Formula; Symmetry; Case; Functional; Remark; Result
adsorbed AlCp(CH₃CH(CH₂)CH₃)2 on the Al–Sc-terminated (111) surface of Al₃Sc; -; -; rev-vdW-DF2; this method missed its lab check; "energy of formation from gaseous Al(CH3CH(CH2)CH3)2Cp -1.58 eV; energy of formation from Al(s), CH4(g) and H2(g) 9.31 eV"
isolated system of one neutral oxygen atom and one neutral molybdenum atom; -; lowest electronic state found, head-on collision, by centre-of-mass energy; scalar-relativistic PBE0; not checked against measurements; "distance of closest approach at 1000 eV 0.4369 Å; distance of closest approach at 3000 eV 0.2853 Å"
beta-Si3N4; P63/m; Re on Si's site, in its lowest form at each charge; DD-r²SCAN; not checked against measurements; "trace of the relaxation volume tensor for q = +1, E_F at the VBM 7.2 Å3; charge-state +1 relaxation volume, Fermi level pinned to the conduction band edge 9.4 Å3"
Rh(cod)Cp adsorbed on Rh(211); -; cod: 1,5-cyclooctadiene; detailed balance with unit sticking on rev-vdW-DF2; this method missed its lab check on binding energies; "log10 k_des (s⁻¹) at 200 °C -15.5; log10 k_des (s⁻¹) at 300 °C -9.5; log10 k_des (s⁻¹) at 400 °C -5.3"
cubic indium(III) phosphide; F-43m; I_P, charge +2, no free-carrier scattering, 1e20 defects/cm³; r²SCAN + T-matrix and Boltzmann transport; this method missed its lab check on dopants that give free carriers; phonon thermal conductivity at 300 K with the defect's mass mismatch but unchanged force constants 32.3 W m-1 K-1
orthorhombic HfSb; Cmcm; r2SCAN structure, axes a < b < c; PBEsol + Boltzmann transport with a constant mean free path; not checked against measurements; "three-axis average of the transverse orbital MR at a field-mean free path product of 100 T nm 1.3 %; three-axis average of the transverse orbital MR at a field-mean free path product of 1000 T nm 36 %; ordinary (orbital) longitudinal magnetoresistance averaged over three axes at a field–mean-free-path product of 100 T nm 0.39 %; ordinary (orbital) longitudinal magnetoresistance averaged over three axes at a field–mean-free-path product of 1000 T nm 9.3 %"
amorphous indium-gallium oxide (1:1 In:Ga); -; "O atom (neighbours In at 2.09 Å (which has 6 O), In at 2.11 Å (6 O), In at 2.24 Å (5 O), In at 2.26 Å (6 O); 3.19 Å from the defect) at an O vacancy (charge +2; the missing O was bonded to 1 In and 2 Ga; nearest metals Ga at 1.9 Å, In at 2.5 Å, Ga at 2.7 Å, In at 3.4 Å and Ga at 3.5 Å)"; HSE06 ΔSCF on r²SCAN geometries; "not checked against measurements; a learned potential made the glass; includes a lasting rearrangement of the glass; without the cell's charged background, about 0.2 eV higher per unit of positive charge"; ΔBE(O 1s) relative to the O mean in the defect-free film 0.09 eV
hydroxylated monoclinic HfO2 (-111) facet with 2.3 terminal OH and 2.3 μ-OH groups per nm²; -; "surface O atom (bonded to 3 Hf, and to Zr of the adsorbate; 1.4 Å below the adsorbate-free surface's top heavy atom) beside intact adsorbed ZrCl4, coverage 0.76 per nm²"; HSE06 ΔSCF on r²SCAN+rVV10 geometries; "its lab check passed, but had no case like this; at best metastable, as a reacted form is lower; a bond of the surface opens"; "O 1s binding energy (referenced to the vacuum level of the adsorbate-free surface, calibrated to one measured line) 535.48 eV; O 1s BE shift from the substrate signal 0.29 eV"
the gas-phase dissociation SbCl2I → SbCl2 + I; -; -; B2GP-PLYP-D3(BJ)//ωB97X-D3(BJ); not checked against measurements; BDE at 0 K 2.17 eV
a stack of WS2, MoS2 and WS2 (bottom to top) in AbA BcB AbA stacking; -; sites lettered from the bottom, anions in capitals, strained to a common lattice; r²SCAN+rVV10; not checked against measurements; "share of the CBM partial charge density in layer 2 from the bottom 100 %; share of the CBM partial charge density in layer 3 from the bottom 0.00 %"
gaseous CF2BrCF2Br; -; name: 1,2-dibromotetrafluoroethane; binary-encounter-Bethe (BEB) theory on Hartree-Fock orbitals with an ωB97M-V threshold; not checked against measurements; "total ionization cross section at an incident electron energy of 100 eV 13.0 Å²; total ionization cross section at an incident electron energy of 200 eV 11.1 Å²; total ionization cross section at an incident electron energy of 500 eV 6.92 Å²; total ionization cross section at an incident electron energy of 1000 eV 4.32 Å²"
MgO(111) after surface hydroxylation, with 13.1 OH/nm² in bridging positions; -; Hf atom (bonded to 4 Cl, and to 3 O of the surface) of intact adsorbed HfCl4, coverage 1.09 per nm²; PBEsol ΔSCF on r²SCAN+rVV10 geometries; "its lab check passed, but had no case like this; its calibration, in a metal, may not carry over; less sure for a transition metal in a compound"; Hf 4f7/2 binding energy (referenced to the vacuum level of the adsorbate-free surface, calibrated to one measured line) 19.46 eV
amorphous In-Ga-Zn oxide (In:Ga:Zn = 1:3:6); -; "Zn atom (neighbours O at 1.85, 1.88 and 1.91 Å; nearest metal Zn at 3.04 Å; 2.62 Å from the defect) at an O vacancy (charge +2; the missing O was bonded to 1 Ga and 3 Zn; nearest metals Ga at 2.1 Å, Zn at 2.4 Å, Zn at 2.4 Å, Zn at 2.6 Å and Zn at 2.9 Å)"; DFT-r2SCAN; "not checked against measurements; a learned potential made the glass; includes a lasting rearrangement of the glass; without the cell's charged background, about 0.2 eV higher per unit of positive charge; with the core hole its sign may differ"; "Zn 1s BE shift (initial state only) vs. mean Zn BE of the defect-free film 0.60 eV; initial-state contribution to the Zn 1s binding energy shift, referenced to the same atom with no defect present 1.26 eV"
interstitial O in amorphous In-Ga-Zn-O with an In:Ga:Zn atomic ratio of 1:4:1; -; at a site where it rests at charge 0 as a peroxide ion, with O bonded to Ga at 1.92 Å, Ga at 1.95 Å, and O bonded to Ga at 2.03 Å, Zn at 2.06 Å, Fermi level at the conduction band minimum, against ½O2; DD-PBE0; "a learned potential made the glass; not checked against measurements, and a related check on crystals missed; a single hole may be bound too weakly; one site in one model"; ΔE_f (charge -1) -0.40 eV
Ta3Sb; Pm-3n; r2SCAN structure; HSE06 + Boltzmann transport with a constant mean free path; the same calculation in r2SCAN missed its lab check; ordinary low-field Hall coefficient R_H at 295 K (negative for electrons) 6.61 ×10⁻¹⁰ m³/C
gas-phase dissociative electron attachment e⁻ + GaCl2(OSiMe3) → GaCl2 + OSiMe3⁻; -; -; r²SCAN-D4//ωB97X-D3(BJ); not checked against measurements; thermochemical threshold E_th(0 K) 1.44 eV
reaction Rh(C2H4)2(Cp)* → Rh(cyclo[CCHCHCHCH])(C2H4)2* + H* on Si-terminated MnP-type RhSi(011) (axes b < a < c); -; -; r²SCAN+rVV10//rev-vdW-DF2; this method puts whole depositions too far uphill; ΔE_rxn (species adsorbed separately) -1.13 eV
gas-phase dissociative electron attachment e⁻ + SnCl2(NMe2) → SnCl(NMe2) + Cl⁻; -; -; r²SCAN-D4//ωB97X-D3(BJ); not checked against measurements; thermochemical threshold E_th(0 K) -1.14 eV
gaseous CuCl(OH); -; name: chloro(hydroxo)copper; binary-encounter-Bethe (BEB) theory on Hartree-Fock orbitals with an ωB97M-V threshold; "not checked against measurements; Hartree-Fock's electronic state may differ from DFT's"; "total ionization cross section at an incident electron energy of 100 eV 7.81 Å²; total ionization cross section at an incident electron energy of 200 eV 6.61 Å²; total ionization cross section at an incident electron energy of 500 eV 4.21 Å²; total ionization cross section at an incident electron energy of 1000 eV 2.67 Å²"
gas-phase electron-impact dissociative ionization e + BCl(NH2)2 → B(NH2)2⁺ + Cl + 2e; -; -; PBE0-D3(BJ)//ωB97X-D3(BJ); not checked against measurements; thermochemical threshold E_th(0 K) 11.11 eV
Ge–O bond breaking by H3PO4(aq) in the oxide of SiGe modeled as a Ge(OH)3-OSiH3 cluster; -; 3 further explicit waters, etchant at 1 mol/L, associative path; ωB97M-V/SMD//B3LYP-D4; this method missed its lab check; "Gibbs free energy of the reactant complex relative to the separated reactants at 25 °C 17.7 kJ/mol; ΔG_TS1 relative to the sum of the isolated reactants (Ge–O bond making, T = 25 °C) 29.4 kJ/mol; relative free energy ΔG of the adduct IM1 at 25 °C (separated reactants taken as zero) 17.3 kJ/mol; Gibbs free energy of the second transition state (H transfer) relative to the separated reactants at 25 °C 38.9 kJ/mol; ΔG of the second intermediate vs. separated reactants (adduct, 25 °C) 36.1 kJ/mol; ΔG_PC relative to isolated reactants (T = 25 °C) 22.8 kJ/mol"
diamond cubic Si; Fd-3m; Mg on Si's site; DFT-r2SCAN; this charge state isn't settled; m_loc(Mg), q = -1, PAW-sphere projection 0.03 Bohr magnetons
2H-tungsten diselenide; -; B_W; DD-RSH-CAM; this method missed its lab check; "highest stable charge state 0.00 e; minimum stable charge state -2 e"
cyclo-CCHCH2CHCHCH adsorbed on Co(0001); -; -; RPBE//rev-vdW-DF2; the same calculation in rev-vdW-DF2 missed its lab check; formation energy referenced to gas-phase CH4 and H2 8.20 eV